Computed values

Compound & Symmetry & Method & Formation energy referenced to the Cm phases of HfZr2Se3Te3 and HfZr2Se3S3 [meV per atom] \\
\hline
HfZr2Se3TeS2 & Cm, monoclinic & r2SCAN+D3(BJ) & 5.232 \\